First-principles data

Mg₄LaAl₃ (P4/mmm) (biaxial ε_∥ = -2%, (100) plane) was studied in PET-MAD-S 1.6 (machine-learned potential), where its atomic volume equals 23 Å³/atom.